DFT results

When Sr2La4As3O2 (I4/mmm) is calculated with r2SCAN+rVV10, the absorptive part ε2 of the interband dielectric function averaged from 800 to 2500 nm is 10.
We ran r²SCAN on RuV2 (Cmcm) and found that its 400–700 nm absorption cross section per volume of a sphere in water in the small-particle limit is 7.2 μm²/μm³ and its 700–1350 nm absorption cross section per volume of a sphere in water in the small-particle limit is 3.4 μm²/μm³.